r²SCAN gives AgSiAsTe [Pca21, #29] a ρ_calc of 5.48 g/cm^3, a ΔE vs. competing phases of 45 meV/atom and a cohesive energy per atom of 3.24 eV/atom.